First-principles data

hybrid DFT (HSE06) gives tetragonal Ti-Nb-W-Co compound TiNb2WCo2 in I4mm, no. 107 (remark: doubtful: it includes the strain energy of another functional's geometry) an E_mix (ref. Ti3WCo2 and Nb3WCo2, both P4/mmm) of 287.2 meV/atom.